DFT results

At the optB88-vdW//rev-vdW-DF2 level, the surface dissociation step Ti(NH)F4* + * → Ti(NH)F3* + F* on N/Ti-terminated TiN(100) (remark: the same calculation in rev-vdW-DF2 missed its lab check) shows a forward activation barrier from the adsorbed reactant of 1.20 eV.

At the HSE06+rVV10 on r2SCAN+rVV10 geometries level, single V atom on S-deficient freestanding monolayer 1T-SnS2, with a closest pair of S atoms removed from the top and bottom surfaces (remark: not checked against measurements; may not be converged; assumes that the spin changes freely; a lower state that displaces an atom of the sheet isn't counted) shows a penetration barrier through the sheet from the most stable site of 1.54 eV.

At the B3LYP-D4/C-PCM level, the wet-chemical oxidation of silicon by an aqueous HCl/H2O2 mixture as modeled at the Si-Si bond of the Si(OH)3-SiH3 cluster (stepwise oxidation mechanism, with 3 additional explicit waters, etchant as a preformed complex at 1 M) (remark: this method missed its lab check) shows an increase in Gibbs energy at 25 °C across the pair of points setting the barrier in ωB97M-V of 71.2 kJ mol⁻¹.

According to r2SCAN+rVV10, the removal of one surface atom as SiH3(g) on 4H-SiC(0001), with one H on each top Si atom, after adsorbing 8.1 H per nm² (0.98 nm^2 surface supercell) (remark: not checked against measurements; a rebuilt layer, which a real surface needn't reach; an upper bound; on the hexagonally stacked one of this polytype's two terraces) has an energy cost of removal at the easiest site found, with any ligands abstracted from the surface of 3.15 eV.

At the ωB97M-V//ωB97X-D3(BJ) level, the dissociative attachment process e + MnOF2 → F + MnOF⁻ in the gas phase (remark: not checked against measurements; the double hybrid and the other functionals disagree) shows a thermodynamic threshold energy at 0 K of 1.73 eV.

At the r2SCAN+rVV10 level, the etch step *PtCl2 + *Cl → PtCl3(g) (the Pt is an adatom, and takes Cl from the terrace) on (111) surface of platinum carrying 5.6 Cl per nm² on the terrace (1.07 nm^2 surface supercell) (remark: its electronic state is in doubt) shows a platinum-chlorine distance in the transition-state geometry, for the bond that forms of 2.46 Å and a lower bound on the barrier's imaginary frequency along the reaction coordinate at the transition state of 102 cm^-1.

At the transition-state theory on r2SCAN+rVV10 level, the reaction N-H* + CoCp2 → N-Co(C5H5)* + CpH (first ligand exchange) on β-Si3N4(0001) surface with 6.0 NH2/nm² and 6.0 NH/nm² (periodic surface cell, 1.50 nm²) (remark: this method missed its lab check on barriers; a spin crossing wasn't calculated) shows a base-10 logarithm of the rate constant (s⁻¹) at 100 °C, with the adsorbed state as the initial state of -12.9, a base-10 logarithm of the rate constant (s⁻¹) at 200 °C, with the adsorbed state as the initial state of -7.6, a base-10 logarithm of the rate constant (s⁻¹) at 300 °C, with the adsorbed state as the initial state of -4.1 and a base-10 logarithm of the rate constant (s⁻¹) at 400 °C, with the adsorbed state as the initial state of -1.7.

At the r2SCAN on r2SCAN+rVV10 geometries level, a surface Ru atom (bonded to 9 Ru, and to Mo of the adsorbate; level with the adsorbate-free surface's top heavy atom; one of 2 alike) beside the adsorbed product of the step MoO2Cl* → MoO2* + Cl* (earlier: MoO2Cl2 dissociates at its bond to Cl) on pristine ruthenium (0001) substrate (adsorbed at a surface density of 0.99 × 10¹⁴ per cm²) (remark: the product may have lower forms) shows a Q_Bader of Ru (ground state) of -0.20 e, a net Bader charge of the core-ionized ruthenium atom, core-hole charge included of -0.48 e and a full span of initial-state Ru 3d5/2 XPS shifts within the set of like atoms (highest − lowest) of 0.06 eV.

According to r2SCAN on r2SCAN+rVV10 geometries, a surface Mo atom (bonded to 2 O, H and 10 Mo; 1.1 Å below the adsorbate-free surface's top heavy atom) beside reacted GeH4 (split into GeH3 (on Mo) and H (on Mo)) on Mo(110)-(2×1)-O (θ = 1/2, 3-fold hollow sites) (adsorbed at a surface density of 0.89 × 10¹⁴ per cm²) (remark: other products may be lower) has a Q_Bader of Mo (ground state) of 0.73 e and a net Bader charge of the core-ionized molybdenum atom, core-hole charge included of 0.26 e.

At the LAK on r2SCAN geometries level, a Ga atom (neighbours O at 1.80, 1.86, 1.86 and 1.92 Å; nearest metal Ga at 2.72 Å; 2.75 Å from the defect) at an O vacancy (charge +2; the missing O was bonded to 2 Ga and 1 Zn; nearest metals Ga at 1.6 Å, Zn at 1.9 Å, Zn at 2.5 Å, Ga at 2.8 Å and Zn at 3.1 Å) in glassy InGaZnO4 (remark: such values missed their lab check; a learned potential made the glass; includes a lasting rearrangement of the glass) shows a ⁷¹Ga quadrupolar coupling constant C_Q of 19.1 MHz and an electric-field-gradient (EFG) asymmetry η of 0.69.

At the PBEsol level, wurtzite AlN with Sc on 16.7% of the cation sites, with the dopants confined to every second basal plane (stress-free, Al40Sc8N48 cell, uniform polarization reversal through the layered hexagonal structure) (remark: the same calculation in r2SCAN+rVV10 missed its lab check; real films switch at far lower fields) shows a forward-switching intrinsic Ec, from the steepest gradient of the energy–polarization path of 18.9 MV/cm and a homogeneous-switching coercive field from the path's steepest slope, backward of 19.0 MV/cm.

According to r2SCAN, a twin boundary parallel to (-112) in β-phase Ga2O3 (remark: not checked against measurements) has a grain boundary energy of 0.651 J/m^2 and a ΔV/A of 0.05 Å.